Computed values

Calculations on the NiAu$_{4}$Cu$_{5}$ (110) surface (P4/mmm) (6.2 Å thin film) with PET-OMat-S (machine-learned potential) yield a specific surface energy of 1.26 J/m2. Calculations on the (010) surface of GaAlS2Se (Cm) (11.2 Å film) with WC yield a CBM depth below vacuum of 3.94 eV. Calculations on a neutral cobalt-on-iridium antisite in IrCo$_{3}$Al$_{4}$ (P4/mmm) (32-atom host supercell) with PBEsol yield an average outward breathing displacement of the defect's nearest neighbours of -0.052 Å and a largest host-atom relaxation distance of 0.052 Å. Calculations on zinc-site chromium in zinc metagermanate ilmenite (substitution level 1/8) with r2SCAN yield a highest spin magnetic moment among all atomic sites of 3.237 μB.